DFT results

Compound  Space group  Theory  Remark  ΔHf [eV atom⁻¹]
PdSiS3  C2/m  r²SCAN+rVV10  -  -0.7
NaBaAgGeSe4  I-4  r2SCAN  -  -1.1
SnPb2SiO8  Immm  TM  -  -1.5
YPdSn  P-62m  r2SCAN  -  -1.0
PbCdBr2I2  C2/m  r²SCAN+rVV10  doubtful: it includes the strain energy of another functional's geometry  -1.1
MgPb2Sn3Te6  C2/m  HSE06  doubtful: it includes the strain energy of another functional's geometry  -0.4
PbZn3Se2Te2  Amm2  PET-MAD-S 1.6 (machine-learned potential)  -  -0.6
Ti3Os  Immm  r²SCAN+rVV10  -  -0.4
HgCu2Bi  Pmmn  WC  -  0.2
IrRu3  Pmmm  r²SCAN+SOC  -  0.0
RuB  Immm  PET-OMAD-S (machine-learned potential)  -  -0.3
Mn5Hg3S8  P3m1  TPSS  not the ground state; doubtful: it includes the strain energy of another functional's geometry  -0.4
Ca3At4I2  P-1  PET-MAD-S 1.6+D3(BJ) (machine-learned potential)  -  -1.8
AuCoS2  R-3m  PBEsol  -  -0.4
Y2NiPtC  P4/mmm  HSE06  -  -0.7
Ba4PCl5  Immm  vdW-DF-C09  -  -2.5